{"formula": "amorphous form of InGaZnO4", "case": "O atom (bonded to 2 In and 2 Ga; 3.81 Å from the defect) at interstitial H (charge -1; as a hydroxyl; nearest metals In at 2.6 Å, Zn at 2.6 Å, Ga at 2.7 Å, Ga at 2.8 Å and In at 3.0 Å)", "xc": "DFT (r2SCAN)", "remark": "not checked against measurements; a learned potential made the glass; metals trap two of the electrons, and in HSE06 such forms are almost never as stable as charge +1; includes a lasting rearrangement of the glass; without the cell's charged background, about 0.2 eV higher per unit of positive charge; with the core hole its sign may differ", "O 1s XPS binding energy shift (initial-state approximation) referenced to the mean of all O sites in the defect-free film [eV]": 0.06, "ΔE_B(O 1s, initial state) with respect to the same site in the defect-free cell [eV]": -0.16}